crystal; theory; remark; formation energy relative to Ru(s), CH₄(g) and H₂(g) [eV]
Ru(CH₃C(CH)CHC(CH₂)CH₃)* on Ru(0001); rev-vdW-DF2; this method missed its lab check; 5.89